Calculated properties

compound	functional	remark	result
glassy silicon zirconium oxynitride (Si$_{0.93}$Zr$_{0.07}$O$_{0.428}$N$_{1.048}$)	r2SCAN with HSE06's shift	a learned potential made the glass	computed Tauc gap 3.73 eV; refractive index at 633 nm 1.963
glassy zirconium titanium oxide (Ti/(Zr+Ti) = 0.07)	r2SCAN meta-GGA	a learned potential made the glass	static dielectric constant 25.7